DFT results

When the reaction O-H* + Ru(dmpd)2 → O-Ru(dmpd)* + Hdmpd (Ru(dmpd)2 = bis(2,4-dimethylpentadienyl)ruthenium) at a full inhibitor layer of (dimethylamino)trimethylsilane (bound by SiMe3(NMe2) + H* → SiC3H9* + C2H7N; 2.8 per nm²) on amorphous SiO2 with 4.1 OH per nm² (1.45 nm² cell) is calculated with rev-vdW-DF2//r2SCAN+rVV10 (remark: not checked against measurements; from a constrained structure, not a true saddle; one patch of a glass that a learned potential made; the slab has a lower form), the transition-state energy (relative to the separated reactants) is 2.89 eV, the activation barrier (from the adsorbed state) is 3.41 eV and the shift of the transition-state energy by the inhibitor (inhibited less uninhibited surface, each at its best site) is 2.71 eV.
We ran r2SCAN on an H atom (neighbours In at 1.94 Å (which has 4 O), In at 1.97 Å (5 O), In at 2.18 Å (4 O); nearest O at 2.46 and 2.47 Å) at an O vacancy holding one H (charge -1; as H on metal; the missing O was bonded to 3 In and 1 Zn; nearest metals In at 1.7 Å, Zn at 2.0 Å, In at 2.5 Å, In at 2.7 Å and In at 2.8 Å) in amorphous InGaZnO₄ with a low mass density of 5.53 g cm⁻³ (remark: such values missed their lab check, which had only other elements; a learned potential made the glass; it may ionize in a larger cell; metals trap two of the electrons, and in HSE06 such forms are almost never as stable as charge +1; the sign means little, as η is near 1) and found that its quadrupole coupling C_Q of ²H is 0.023 MHz and its field-gradient asymmetry η is 0.92.
When the decomposition of surface-bound CF₃CHO to surface-bound CF₃CO and hydrogen adatom on Ru(0001) is calculated with RPBE//rev-vdW-DF2 (remark: not checked against measurements), the reaction energy (each species adsorbed separately) is -0.34 eV.
We ran r2SCAN+rVV10 on polar orthorhombic HfO₂ (space group Pca2₁) (-3% biaxial strain relative to the polar phase's (011) plane, lowest-energy orientation for this phase) (remark: not checked against measurements) and found that its energy relative to the polar Pca21 film is 0.0 meV per formula unit.
We ran LDA on wurtzite AlN with Be on 2.08% of the cation sites and O on 2.08% of the anion sites (zero pressure, one Al₄₇BeN₄₇O SQS) (remark: not checked against measurements) and found that its lattice constant a is 3.085 Å and its lattice constant c is 4.932 Å.